Task: estimate the r2SCAN result for Y2Ag2Se3S in Cm (remark: signs depend on the cell's orientation).
Answer: electro-optic tensor element r62 0.17 pm/V, electro-optic tensor element r51 0.17 pm/V, electro-optic tensor element r13 -0.10 pm/V and electro-optic tensor element r21 -0.07 pm/V